DFT results

Q: What does optB88-vdW give for Zn incorporated on the Ga sublattice (12-fold site) in LaRhGa5 (P4/mmm, no. 123) (1 in 20)?
A: The density of states within about 0.4 eV of the Fermi energy is 0.330 states/eV per atom.

Q: What does DFT-r2SCAN give for a neutral H interstitial defect in WRuNi2 (P4/mmm, no. 123) (32-atom cell)?
A: The density of states within about 0.4 eV of the Fermi energy is 0.696 states/eV per atom.

Task: estimate the rVV10 result for neutral W on the Se site (next to 2 Mo and 1 V) in WMo2VSe8 (Pmm2, no. 25) (24-atom cell).
Answer: density of states within about 0.4 eV of the Fermi energy 0.112 states/eV per atom

Q: What does DFT-r2SCAN give for Ga incorporated on the Pt sublattice in PtPdNi2Ge4 (Pm, no. 6) (1 in 4)?
A: The density of states within about 0.4 eV of the Fermi energy is 0.343 states/eV per atom.

Task: estimate the DFT-r2SCAN result for Ag incorporated on the Ir sublattice (next to 8 Cu, 2 Ir and 2 Pt) in Ir3PtCu4 (C2/m, no. 12) (16.7% Ag).
Answer: density of states within about 0.4 eV of the Fermi energy 0.849 states/eV per atom

Q: What does rev-vdW-DF2 give for TaSn3S6Se2 (Pm, no. 6)?
A: The density of states within about 0.4 eV of the Fermi energy is 0.184 states/eV per atom.

Task: estimate the DFT-HSE06 result for the neutral Sn self-interstitial in Sr2Pt4Ga3Sn (P-4m2, no. 115) (30-atom cell) (remark: doubtful: a label or description may not fit the structure that was computed).
Answer: density of states within about 0.4 eV of the Fermi energy 0.352 states/eV per atom

Q: What does DFT-r2SCAN give for TaWGe (P-62m, no. 189)?
A: The density of states within about 0.4 eV of the Fermi energy is 0.369 states/eV per atom.

Q: What does DFT-HSE06 give for Ti4CN2 (P1, no. 1)?
A: The density of states within about 0.4 eV of the Fermi energy is 0.272 states/eV per atom.

Q: What does DFT-PBEsol give for a neutral C interstitial defect in WCr2PtN (P4/mmm, no. 123) (40-atom cell) (remark: doubtful: the cells may be in different spin or electronic states, so their differences needn't come from the stated change)?
A: The density of states within about 0.4 eV of the Fermi energy is 0.904 states/eV per atom and the largest atomic spin magnetic moment is 1.072 μB.

Q: What does MS0 give for neutral Sb on the Ag site in V3Ag2SbS6 (P-62m, no. 189) (36-atom cell)?
A: The density of states within about 0.4 eV of the Fermi energy is 0.390 states/eV per atom.

Q: What does OFR2 give for a neutral H interstitial defect in Pd3Sn (I4/mmm, no. 139) (32-atom cell)?
A: The density of states within about 0.4 eV of the Fermi energy is 0.385 states/eV per atom.

Task: estimate the HSE12s result for Sr4Pt2Cu6PbAs7 (Cm, no. 8) (middle pair).
Answer: density of states within about 0.4 eV of the Fermi energy 0.298 states/eV per atom

Task: estimate the DFT-HSE06 result for neutral Sn on the Au site in TiAu2Sn (P4/mmm, no. 123) (32-atom cell).
Answer: density of states within about 0.4 eV of the Fermi energy 0.487 states/eV per atom

Task: estimate the r²SCAN+SOC result for In incorporated on the Mg sublattice in BaMgAg (Pnma, no. 62) (1 in 8).
Answer: density of states within about 0.4 eV of the Fermi energy 0.637 states/eV per atom

Task: estimate the HSE03 result for ZrNbFe2As2 (Pmn21, no. 31).
Answer: density of states within about 0.4 eV of the Fermi energy 0.497 states/eV per atom

Q: What does DFT-HSE06 give for a neutral N vacancy defect (next to 4 In) in In2AlN2As (P3m1, no. 156) (24-atom cell)?
A: The density of states within about 0.4 eV of the Fermi energy is 0.138 states/eV per atom.

Q: What does DFT (LDA) give for B incorporated on the Se sublattice in rock-salt ScSe (1 in 16)?
A: The density of states within about 0.4 eV of the Fermi energy is 0.609 states/eV per atom.

Task: estimate the r²SCAN+D3(BJ)-ATM result for a neutral Zr vacancy defect (site 3 of 3) in Zr5P2S4 (R-3m, no. 166) (33-atom cell).
Answer: density of states within about 0.4 eV of the Fermi energy 0.442 states/eV per atom

Q: What does AM05 give for Hg incorporated on the Al sublattice (6-fold site) in Ba3Mg2Al7 (R-3m, no. 166) (1 in 28)?
A: The density of states within about 0.4 eV of the Fermi energy is 0.473 states/eV per atom.

Task: estimate the vdW-DF-C09 result for Pd2NiZn (P4/mmm).
Answer: density of states within about 0.4 eV of the Fermi energy 1.058 states/eV per atom

Task: estimate the HSEsol result for a neutral Ti vacancy in TiRhP (P31m) (27-atom cell).
Answer: density of states within about 0.4 eV of the Fermi energy 0.510 states/eV per atom

Q: What does DFT-r2SCAN give for Si substituting for N (6-fold site) in ZnWN2 (P63mc) (6.25% Si)?
A: The density of states within about 0.4 eV of the Fermi energy is 0.094 states/eV per atom.

Task: estimate the DFT-r2SCAN result for B substituting for P in SrPdP (I41md) (1 in 10).
Answer: density of states within about 0.4 eV of the Fermi energy 0.412 states/eV per atom

Q: What does SG4 give for Sr2Pd3AsP2 (Immm, no. 71)?
A: The density of states within about 0.4 eV of the Fermi energy is 0.401 states/eV per atom.

Q: What does DFT-PBEsol give for Ag incorporated on the Bi sublattice in Au4InBiSb2 (I4/mmm, no. 139) (1 in 4)?
A: The density of states within about 0.4 eV of the Fermi energy is 0.467 states/eV per atom.

Q: What does SCAN give for Ba3Sc2HfO9 (P-3m1, no. 164)?
A: The density of states within about 0.4 eV of the Fermi energy is 0.810 states/eV per atom.

Task: estimate the SG4 result for Ti2Zr2MoC5 (R3m, no. 160).
Answer: density of states within about 0.4 eV of the Fermi energy 0.274 states/eV per atom

Q: What does r²SCAN+D3(BJ) give for Sc6Rh5Ge (Immm, no. 71)?
A: The density of states within about 0.4 eV of the Fermi energy is 0.443 states/eV per atom.

Task: estimate the DFT-PBEsol result for CaAu8Al4 (C2/m, no. 12).
Answer: density of states within about 0.4 eV of the Fermi energy 0.306 states/eV per atom

Task: estimate the SOGGA11 result for Sn4BiTe5 (R-3m, no. 166).
Answer: density of states within about 0.4 eV of the Fermi energy 0.422 states/eV per atom

Q: What does DFT-PBEsol give for tau-MnAl?
A: The density of states within about 0.4 eV of the Fermi energy is 0.595 states/eV per atom, the spin polarisation in the vicinity of the Fermi level is -40.14 % and the largest atomic spin magnetic moment is 2.286 μB.
Measurements on MnAl (τ, P4/mmm) find an ordered moment of 1.94 μB (for Mn).